compound; space group; system; theory; remark; result
Al2CTe; R3m; point defect Al_Te^{0}, 64-atom supercell; DFT-HSE06; doubtful; net magnetic moment of the simulation cell (spin only) 1 μB
CuAlCr4S8; I-4m2; point defect Co_Cr, site fraction 1/8; DFT (LDA); -; "net magnetic moment of the simulation cell (spin only) 21 μB; maximum site-projected spin moment 3.217 μB"
WMo3S8; Pmm2; point defect Sc_Mo (site 2 of 3), site fraction 1/6; optB88-vdW; doubtful; net magnetic moment of the simulation cell (spin only) 0.952 μB
Ga3P2As; Cm; point defect v_Ga^{0} (site 4 of 6), 36-atom supercell; DFT-r2SCAN; -; "net magnetic moment of the simulation cell (spin only) 0.997 μB; maximum site-projected spin moment 0.183 μB"
Li2MgMn3O8; R-3m; point defect v_Li^{0}, 28-atom supercell; DFT-PBEsol; -; "net magnetic moment of the simulation cell (spin only) 17 μB; maximum site-projected spin moment 2.718 μB"
Ga4Se3S; P3m1; point defect Zn_Ga (site 2 of 4), site fraction 1/16; PBE+D3(BJ); doubtful: the moment doesn't fit the electron count, so bands are partly filled on this k-mesh; "net magnetic moment of the simulation cell (spin only) 0.555 μB; maximum site-projected spin moment 0.027 μB"
ZrO2; P42/nmc; point defect Nb_Zr, site fraction 1/8; DFT-PBE; -; "net magnetic moment of the simulation cell (spin only) 1 μB; maximum site-projected spin moment 0.726 μB"
Mn5O8; C2/m; point defect v_O^{0} (site 2 of 3), 26-atom supercell; DFT-HSE06; -; "net magnetic moment of the simulation cell (spin only) 0.000 μB; maximum site-projected spin moment 3.923 μB"
2H-MoTe2; P63/mmc; Fe substituting for Mo, under +2% of biaxial strain in the (0001) plane, 1 in 8; DFT (LDA); doubtful: the moment doesn't fit the electron count, so bands are partly filled on this k-mesh; "net magnetic moment of the simulation cell (spin only) 1.581 μB; maximum site-projected spin moment 1.515 μB"
InGaSe2; P-6m2; point defect Pb_In, Pb doping level: 12.5%; r²SCAN+D3(BJ); doubtful: the moment doesn't fit the electron count, so bands are partly filled on this k-mesh; "net magnetic moment of the simulation cell (spin only) 0.556 μB; maximum site-projected spin moment 0.102 μB"
beta-Ge3N4; -; point defect N_i^{0}, 28-atom supercell; BLYP+D3; -; "net magnetic moment of the simulation cell (spin only) 1 μB; maximum site-projected spin moment 0.695 μB"
SnSi5N8; Pm; point defect O_N (site 4 of 8), O doping level: 6.25%; DFT-PBEsol; -; "net magnetic moment of the simulation cell (spin only) 0.957 μB; maximum site-projected spin moment 0.245 μB"
chalcopyrite MgSiN2; -; point defect v_Si^{0}, 32-atom supercell; DFT-PBEsol; -; net magnetic moment of the simulation cell (spin only) 4 μB
In2Al3As5; Cm; point defect v_As^{0} (site 1 of 5), 30-atom supercell; LAK; doubtful; "net magnetic moment of the simulation cell (spin only) 0.333 μB; maximum site-projected spin moment 0.044 μB"
ZrNCl; R-3m; neutral Zr vacancy, 24-atom cell; DFT (LDA); -; "net magnetic moment of the simulation cell (spin only) 2 μB; maximum site-projected spin moment 0.499 μB"
LaYTa2O8; P2; point defect v_Ta^{0} (site 1 of 2), 24-atom supercell; DFT-PBE; doubtful; "net magnetic moment of the simulation cell (spin only) 3.021 μB; maximum site-projected spin moment 0.912 μB"
Sn2GeSiO8; Cmmm; Bi substituting for Sn, 1 in 4; DFT (LDA); doubtful; "net magnetic moment of the simulation cell (spin only) 0.201 μB; maximum site-projected spin moment 0.060 μB"
rhombohedral BaTiO3; R3m; neutral Ba vacancy, 35-atom cell; DFT-PBE; -; "net magnetic moment of the simulation cell (spin only) 2 μB; maximum site-projected spin moment 0.125 μB"
SnGeC2; P3m1; point defect Sb_Ge (site 1 of 2), Sb doping level: 25%; HSEsol; doubtful; "net magnetic moment of the simulation cell (spin only) 0.121 μB; maximum site-projected spin moment 0.013 μB"
Cd3SSeTe; P3m1; point defect Cd_i^{0}, 24-atom supercell; PBE+D3; -; "net magnetic moment of the simulation cell (spin only) 0.000 μB; maximum site-projected spin moment 0.000 μB"
NaAuF4; I4/mcm; Sn substituting for Au, 1 in 4; DFT-PBEsol; -; "net magnetic moment of the simulation cell (spin only) 0.999 μB; maximum site-projected spin moment 0.557 μB"
Sn3Ge3N8; R-3m; point defect Cr_Ge (4-fold site), site fraction 1/6; DFT-PBEsol; doubtful; net magnetic moment of the simulation cell (spin only) 1.905 μB
NaCl-type BaO; -; point defect F_O, site fraction 1/16; DFT-PBEsol; doubtful: the moment doesn't fit the electron count, so bands are partly filled on this k-mesh; "net magnetic moment of the simulation cell (spin only) 0.778 μB; maximum site-projected spin moment 0.011 μB"
Sn3PtSe8; P-3m1; point defect v_Se^{0} (site 3 of 4), 36-atom supercell; r²SCAN+rVV10; doubtful; "net magnetic moment of the simulation cell (spin only) 0.228 μB; maximum site-projected spin moment 0.019 μB"